| formula | symmetry | functional | result |
|---|---|---|---|
| C7H4N2O2Se | P21 | r²SCAN+SOC | spin-orbit-induced spin splitting in the valence band 0.00 meV; conduction-band spin splitting 0.00 meV |
| Y₆Ge₃SeS₂ | C2/m, monoclinic | r2SCAN meta-GGA | K_0 73 GPa |
| Ca₃Pd₄Bi₂ | C2/m, monoclinic | HSE06 hybrid DFT | calculated bandgap energy 0.00 eV |
| Ca₂MgRh₅B₂ | P4/mbm, tetragonal | r2SCAN meta-GGA | avg. Bader vol. (Ca) 11.4 Å³; avg. Bader vol. (Mg) 5.6 Å³; avg. Bader vol. (Rh) 20.0 Å³; avg. Bader vol. (B) 7.6 Å³ |